First-principles data

DFT-HSE06 predicts that the (010) face of yttrium cobalt manganese oxide (Y$_{2}$CoMnO$_{6}$) (P2$_{1}$/c) (slab thickness = 11.1 Å) has a magnetic moment per atom of 0.6 μB per atom.